Mo on the Ta site in monoclinic LaTaO4 (space group #14) (1 in 4) was studied in PBE, where its M_tot per cell equals 1 μ_B.

Within HSE06, Si on the Sb site (site 3 of 4) in a sheet of Sb6SSe4Te4 (5.56% Si) is found to have a M_tot per cell of 1 μ_B and a maximum atom-resolved spin moment of 0.153 μ_B.

Within PBE, a neutral Si monovacancy in Ge3Si3N8 (space group #146) (28-atom cell) is found to have a M_tot per cell of 4 μ_B.

A neutral S monovacancy (4-fold site) in Nb4VS8 (space group #194) (26-atom cell) was studied in PBEsol, where its M_tot per cell equals 3.1 μ_B and its maximum atom-resolved spin moment equals 1.481 μ_B.

A neutral F interstitial in TiSi2O6 (space group C222) (36-atom cell) was studied in PBE, where its M_tot per cell equals 1 μ_B and its maximum atom-resolved spin moment equals 0.225 μ_B.

Fe on the W site in WMoSe3Te (space group #156) (1 in 4) was studied in optB88-vdW, where its M_tot per cell equals 2 μ_B and its maximum atom-resolved spin moment equals 1.977 μ_B.

Within WC, F substituting for O in rutile TiO2 (space group P42/mnm) (1 in 16) (remark: doubtful) is found to have a M_tot per cell of 0.275 μ_B and a maximum atom-resolved spin moment of 0.047 μ_B.

Within PBEsol, a neutral Ba monovacancy (site 2 of 2) in Ba3ZrTi2O9 (space group #35) (30-atom cell) (remark: doubtful: the moment doesn't fit the electron count, so bands are partly filled on this k-mesh) is found to have a M_tot per cell of 0.561 μ_B and a maximum atom-resolved spin moment of 0.089 μ_B.